Computed values

At the GGA-PBEsol level, Ca₃In₂Al (space group P4/mmm) (remark: without LO-TO splitting) shows a top zone-centre optical mode of 219 cm-1.
According to MACE-MPA-0+D3(BJ) (machine-learned potential), LuScGe₂O₇ (space group C2) (remark: without LO-TO splitting) has a top zone-centre optical mode of 884 cm-1.
According to optB88-vdW, YZrP2 (space group R-3m) (remark: without LO-TO splitting) has a top zone-centre optical mode of 343 cm-1.
At the HISS+SOC level, MgSe₂ (space group Pnnm) (constrained to the MgTe₂ lattice) (remark: without LO-TO splitting) shows a top zone-centre optical mode of 260 cm-1.
According to PET-OMat-S+D3(BJ) (machine-learned potential), Ga₃In₂As₄Sb (space group R3m) (remark: without LO-TO splitting) has a top zone-centre optical mode of 255 cm-1.
According to MACE-MPA-0 (machine-learned potential), Mg₃ZnSTe₃ (space group R3m) (constrained to the Cd₃ZnSTe₃ lattice) (remark: without LO-TO splitting) has a top zone-centre optical mode of 307 cm-1.
According to PET-OMat-S (machine-learned potential), TiPTe (space group Immm) (remark: without LO-TO splitting) has a top zone-centre optical mode of 288 cm-1.
According to r²SCAN, Ba₂ScSnO₆ (space group Fm3̄m) (remark: without LO-TO splitting) has a top zone-centre optical mode of 719 cm-1.
According to GGA-PBEsol, Li₄TeSeS₄ (space group C2/m) (remark: without LO-TO splitting) has a top zone-centre optical mode of 348 cm-1.
At the GGA-PBEsol level, Ca₃Ga₂O₆ (space group I4/mmm) (external pressure of 3 GPa) (remark: without LO-TO splitting) shows a top zone-centre optical mode of 707 cm-1.
At the LDA level, half-Heusler MgPtSn (remark: without LO-TO splitting) shows a top zone-centre optical mode of 247 cm-1.
According to HSE06, PdAuIn₂ (space group P4/mmm) (external pressure of 15 GPa) (remark: without LO-TO splitting) has a top zone-centre optical mode of 183 cm-1.